First-principles data

formula, case, theory, remark, result
diamond(110) covered with H, "neutral Ge atom on C's site, surface supercell of 1.07 nm²", rev-vdW-DF2//r2SCAN+rVV10, r2SCAN+rVV10 missed its lab check, segregation energy from the fifth atomic layer to the top atomic layer (negative if favourable) -3.21 eV; segregation energy from the fifth atomic layer to the second atomic layer (negative if favourable) -1.16 eV; segregation energy from the fifth atomic layer to the third atomic layer (negative if favourable) -0.29 eV; segregation energy from the fifth atomic layer to the fourth atomic layer (negative if favourable) -0.06 eV
clean InP(111)A-2×2, "neutral Zn atom on In's site, 1.80 nm² cell", HSE06-D3(BJ)//r2SCAN+rVV10, r2SCAN+rVV10 missed its lab check; a carrier lies partly on the slab's underside; its electronic state is in doubt, segregation energy from the fifth atomic layer to the top atomic layer (negative if favourable) -0.24 eV; segregation energy from the fifth atomic layer to the third atomic layer (negative if favourable) -0.03 eV